dissociation of SiBr2* into SiBr* and Br* on the Si-terminated TiSi(210) surface (lattice parameters b < c < a) by RPBE//rev-vdW-DF2 → E_a from the adsorbed reactant 0.15 eV, E_TS − E(gas-phase reactant) -1.49 eV
Al substitutional at the Hf site of freestanding single-layer 1T-HfS2 by DFT-HSE06 (remark: such sites, shapes and spins missed their lab check) → net spin polarization N_↑ − N_↓ in the 0 charge state 1 Bohr magnetons, nearest-neighbour Al–S distance in charge state 0 2.36 Å, Bader (QTAIM) charge of the Al atom, q = 0 2.36 e, net spin polarization N_↑ − N_↓ in the -1 charge state 0.0 Bohr magnetons, nearest-neighbour Al–S distance in charge state -1 2.46 Å, Bader (QTAIM) charge of the Al atom, q = -1 2.36 e
CN⁻ formation by electron impact on gas-phase C2N2 (ion-pair channel, with CN⁺ as co-product), parent molecule: cyanogen by ωB97M-V//ωB97X-D3(BJ) (remark: not checked against measurements) → 0 K thermochemical limit for the reaction 16.02 eV
W2C in P-31m, #162, vacancy-assisted Al migration, on W's site, paired with a vacancy of W by optB86b-vdW on r2SCAN geometries (remark: not checked against measurements) → binding energy of the solute–vacancy pair (positive values mean binding) 0.06 eV
amorphous Ta2O5 with 4.7 OH per nm², carrying the product of O-H* + MoF6 → O-MoF5* + HF, H2 adsorbed, 1.27 nm² cell by transition-state theory on optB88-vdW//r2SCAN+rVV10 (remark: not checked against measurements; one patch of a glass that a learned potential made; the precursor's own reaction is doubtful; the slab has a lower form) → decadic logarithm of the molecular desorption rate constant in s⁻¹ at 150 °C 12.8, decadic logarithm of the molecular desorption rate constant in s⁻¹ at 250 °C 12.8, decadic logarithm of the molecular desorption rate constant in s⁻¹ at 350 °C 12.8, decadic logarithm of the molecular desorption rate constant in s⁻¹ at 450 °C 12.8
Si-I, substitutional Ni impurity, charge -2, spin 1, about C3v symmetry, nucleus: Ni with 4 Si at 2.25 to 2.26 Å, part of the defect and with the most spin by DD-PBE0 on HSE06 geometries (remark: transition-metal guests' couplings missed their lab check; much of the isotropic part may be the PAW potential's error; the orbital term is left out, and may be large) → Fermi contact term for ⁶¹Ni 13.4 MHz
a-InGaZnO4 (low density, 4.75 g/cc), Zn atom (neighbours O at 1.89, 1.91 and 2.20 Å; H at 1.65 Å; nearest metal Ga at 2.96 Å; 1.65 Å from the defect) at an O vacancy holding one H (charge +1; as H on metal; the missing O was bonded to 1 In, 1 Ga and 2 Zn; nearest metals Zn at 1.7 Å, Zn at 1.9 Å, Ga at 2.2 Å, In at 2.5 Å and Zn at 3.1 Å) by HSE06 on r2SCAN geometries (remark: such values missed their lab check; a learned potential made the glass) → ⁶⁷Zn quadrupolar coupling constant C_Q 31.4 MHz, asymmetry parameter of the nuclear quadrupole interaction 0.71
amorphous phase of CaMgSi2O6, reaction Mg-O + H2O → Mg-OH + H-O of one molecule with one Mg-O bond, at one 1.91 Å bond picked as typical, with the attacked Mg bonded to 4 O, and the leaving O to 1 Si, 1 Mg and 1 Ca at angles of 98° and 142° to the bond by PBE0-D3(BJ) on r2SCAN+rVV10 geometries (remark: barely checked against measurements; a learned potential made the glass; other bonds change too; probably about 0.2 eV too low, to judge by coupled cluster on molecules; the search is unsure in glasses with a metal; includes the molecule's move from another atom, where it may react more easily; the attacked bond doesn't fully break) → transition-state energy above the molecule's lowest state beside the bond 1.14 eV
organosilicate glass (SiCOH) with 25% of its bridges as Si-CH2-Si (Si32C16O48H32 model), one CH4 molecule by transition-state theory on r2SCAN on r2SCAN+rVV10 geometries (remark: not checked against measurements; the glass is a bond-switching model; uncertain by an order of magnitude or more; a real film may be far more permeable; in some cells one of the path's saddles is unconfirmed, so the barrier may be too low) → base-10 logarithm of the dilute-gas permeability P in mol/(m s Pa) at 25 °C, median across 5 cells -34.9, base-10 logarithm of the dilute-gas permeability P in mol/(m s Pa) at 200 °C, median across 5 cells -27.4, base-10 logarithm of the dilute-gas permeability P in mol/(m s Pa) at 400 °C, median across 5 cells -23.5
bond cleavage in isolated TiCl(OH)2⁻ giving TiCl(OH)⁻ + OH by ωB97M-V//ωB97X-D3(BJ) (remark: not checked against measurements; a ground state's spin is unsure) → fragmentation energy at 0 K 4.74 eV
polar orthorhombic (Pca21) ZrO2, (101) film at -3% biaxial strain, single domain, axis 1 the long one and 3 along the polarization as counted from fluorite by r2SCAN+rVV10 (remark: not checked against measurements) → d33,f along the film normal -7.66 pm/V
gaseous TaEtCl3⁻, triplet, anion of: trichloro(ethyl)tantalum by B2GP-PLYP-D3(BJ)//ωB97X-D3(BJ) (remark: the singlet is spin-contaminated, so the true gap may differ much; a ground state's spin is unsure) → singlet energy relative to the triplet (without ZPE) 0.10 eV
isolated system of one neutral scandium atom and one neutral molybdenum atom, lowest electronic state found, relative to the separate atoms by scalar-relativistic r2SCAN (remark: not checked against measurements) → interaction energy at a separation of 2 Å -1.422 eV
SiH2I adsorbed on Si-terminated PtSi(011) (axes b < a < c) precovered with 3.8 CH2CHCH2 per nm², 1.58 nm² cell by rev-vdW-DF2 → shortest Si(adsorbate)–Si(surface) bond length 2.36 Å, Si-H bond length of the adsorbed species 1.49 Å, Si-I bond length of the adsorbed species 2.51 Å
the gas-phase reaction CdCl2 → CdCl + Cl by r2SCAN-D4//PBE0-D3(BJ) → bond dissociation energy at 298 K (as an enthalpy) 377.4 kJ mol⁻¹
gaseous Zr(NH2)2(NMe2)2, name: diamidobis(dimethylamido)zirconium by binary-encounter-Bethe (BEB) theory on Hartree-Fock orbitals with an ωB97M-V threshold (remark: not checked against measurements; Hartree-Fock's electronic state may differ from DFT's) → total EI cross section (50 eV) 23.5 Å², total EI cross section (70 eV) 25.1 Å², total EI cross section (100 eV) 24.6 Å², total EI cross section (200 eV) 19.7 Å², total EI cross section (500 eV) 11.6 Å², total EI cross section (1000 eV) 7.07 Å²
bare W(110) versus amorphous Si3N4 with 4.3 NH2 and 4.3 NH per nm², initial uptake of MoCl5 after the inhibitor 1,2,4-triazole (100 Pa; a full layer wherever it stays), precursor at 10 Pa by transition-state theory on rev-vdW-DF2//r2SCAN+rVV10 (no better than guessing on published processes) (remark: this method missed its lab check on sticking probabilities; first steps on ideal surfaces, not a film's selectivity; one patch of a glass that a learned potential made; the slab has a lower form; this approach missed its lab check on selectivity; uptake on Si3N4 may be too high; uptake on W(110) may be too high) → log10 of the relative uptake rate on W(110) versus Si3N4 at 250 °C 0.0, log10 of the relative uptake rate on W(110) versus Si3N4 at 400 °C 0.5
amorphous In-Ga-Zn-O (In:Ga:Zn = 2:1:1), In atom (with a share of the trapped electrons; neighbours O at 2.11, 2.18, 2.20, 2.26 and 2.26 Å; nearest metal In at 2.87 Å; 1.86 Å from the defect) at an O vacancy (charge 0; the missing O was bonded to 3 In; nearest metals In at 1.7 Å, In at 1.9 Å, In at 2.3 Å, In at 3.1 Å and Ga at 3.3 Å) by LAK ΔSCF on r2SCAN geometries (remark: not checked against measurements; a learned potential made the glass) → ΔBE(In 3d) relative to the In mean in the defect-free film -0.68 eV
aqueous reaction HF + H14Si9 (SMILES [SiH2]1[SiH]2[SiH2][SiH]3[SiH2][SiH]1[SiH2][SiH]3[SiH2]2) → H13FSi9 (SMILES F[Si]12[SiH2][SiH]3[SiH2][SiH]([SiH2][SiH]1[SiH2]3)[SiH2]2) + H2, undissociated molecules at 1 mol/L in pure water, no explicit solvent by LC-ωPBE-D3(BJ)/SMD//B3LYP-D4 (remark: checked against only a few measurements; the continuum hydrates HF too weakly) → reaction Gibbs energy Δ_rG at 25 °C -62.0 kJ mol⁻¹
Ru(0001) (clean surface), surface Ru atom (bonded to 9 Ru, and to Se of the adsorbate; level with the adsorbate-free surface's top heavy atom) beside intact adsorbed H2Se, coverage 0.99 per nm² by r2SCAN on r2SCAN+rVV10 geometries (remark: at best metastable, as a reacted form is lower) → Bader charge on Ru in the ground state -0.04 e, Bader charge on Ru in the core-hole state, including the charge of the hole -0.32 e
4H-SiC, Fe substitutional on Si, 4H polytype, charge +1, spin 3/2, on the hexagonal site of Si, about C3v symmetry, nucleus: C with 3 Si at 1.87 to 1.88 Å and 1 Fe at 1.94 Å, 1.94 Å from the atom with the most spin by DFT-HSE06 (remark: the ground state is unsure) → ¹³C Fermi contact term a 13.0 MHz, dipolar part of the ¹³C hyperfine interaction, (A∥ − A_iso)/2 6.02 MHz, net spin within the atom's Voronoi cell 0.156 electrons, integrated s spin density inside the atomic PAW sphere 0.007 electrons, p-projected spin magnetization within the atom's PAW sphere 0.067 electrons
gas-phase reaction ZrCl3(NMe2) → ZrCl2(NMe2) + Cl by a collision-limit estimate on r2SCAN-D4//PBE0-D3(BJ) (remark: not checked against measurements) → log10 k_∞ (s⁻¹), upper bound, 200 °C -37.2, log10 k_∞ (s⁻¹), upper bound, 300 °C -27.8, log10 k_∞ (s⁻¹), upper bound, 400 °C -21.2
self-trapped holes (a peroxide at charge +2) in amorphous In2O3, on atoms within a few Å of an O site at the top of the valence band, originally bonded to In at 2.06 Å, In at 2.12 Å, In at 2.35 Å, Fermi level at the conduction band minimum, against the perfect film by DD-PBE0 (remark: a learned potential made the glass; not checked against measurements, and a related check on crystals missed; one site in one model) → defect formation energy E^f[X^q] for q = +2 2.05 eV
interstitial F in a stack of amorphous HfO2 between TiN(001) electrodes with 5.2 extra O per nm², 2.3 Å inside the electrode from interface 1, 8.6×10¹³ per cm² by DFT-PBEsol (remark: one site in one model; the defect moves or rebonds away from this site; only metastable here; includes a wider rearrangement of the stack; another form of the defect shifts it differently; only its sign was checked against measurements) → ΔΦ_B,n (> 0 when the effective work function increases) -0.17 eV